Calculated properties

AlNbO4 (Pnc2), -0.75% biaxial strain in the (100) plane by MACE-MPA-0 (machine-learned potential) => energy difference ΔE with respect to the unstrained lattice 1.249 meV atom⁻¹, average in-plane normal stress (+ tensile, − compressive) -2.569 GPa
As1 Ca1 I1 Mg1 (Pmm2), biaxial ε_∥ = +3%, (001) plane by PBEsol => energy difference ΔE with respect to the unstrained lattice 5.168 meV atom⁻¹, average in-plane normal stress (+ tensile, − compressive) 0.757 GPa
monoclinic ZrO2 (P21/c), -3% biaxial strain in the (001) plane by rigid-ion Morse (force field) => energy difference ΔE with respect to the unstrained lattice 33.32 meV atom⁻¹, average in-plane normal stress (+ tensile, − compressive) -14.60 GPa
Ba3 O9 Ti2 Zr1 (Pmm2), uniaxial strain ∥ [001]: +2% by PET-OMAD-S (machine-learned potential) => energy difference ΔE with respect to the unstrained lattice 2.176 meV atom⁻¹, applied uniaxial stress (σ > 0 for tension) 2.423 GPa
Al1 O2 Rb1 (Pna2₁), biaxial ε_∥ = -2%, (001) plane by PBE => energy difference ΔE with respect to the unstrained lattice 5.052 meV atom⁻¹, average in-plane normal stress (+ tensile, − compressive) -2.587 GPa
Cd1 Hg2 Se4 Sn1 (Pmmm), biaxial ε_∥ = -3%, (001) plane by MACE-MPA-0 (machine-learned potential) => energy difference ΔE with respect to the unstrained lattice 10.80 meV atom⁻¹, average in-plane normal stress (+ tensile, − compressive) -2.346 GPa
RuRh (P2/m), +0.75% biaxial strain in the (010) plane by PET-OMAD-S (machine-learned potential) => energy difference ΔE with respect to the unstrained lattice 2.858 meV atom⁻¹, average in-plane normal stress (+ tensile, − compressive) 4.473 GPa
B6 Ca1 (Pm3̄m), +2.4% (110) biaxial strain, out-of-plane dimension fixed by PBE => energy difference ΔE with respect to the unstrained lattice 11.77 meV atom⁻¹, average in-plane normal stress (+ tensile, − compressive) 7.628 GPa
cubic SrTiO₃ (Pm3̄m), biaxial ε_∥ = +4.5%, (001) plane by r2SCAN+D3(BJ) => energy difference ΔE with respect to the unstrained lattice 52.90 meV atom⁻¹, average in-plane normal stress (+ tensile, − compressive) 14.57 GPa
K2 Ni1 O2 (I4/mmm), -3% (001) biaxial strain, out-of-plane dimension fixed by PET-OMat-S (machine-learned potential) => energy difference ΔE with respect to the unstrained lattice 7.488 meV atom⁻¹, average in-plane normal stress (+ tensile, − compressive) -2.112 GPa
Mo1 S3 Se1 W1 (P3m1), biaxial ε_∥ = -3%, (0001) plane by MACE-MPA-0+D3(BJ) (machine-learned potential) => energy difference ΔE with respect to the unstrained lattice 33.80 meV atom⁻¹, average in-plane normal stress (+ tensile, − compressive) -10.46 GPa
La-123 (Ba₂LaCu₃O₇), biaxial ε_∥ = +1.6%, (001) plane by PBEsol => energy difference ΔE with respect to the unstrained lattice 5.312 meV atom⁻¹, average in-plane normal stress (+ tensile, − compressive) 4.115 GPa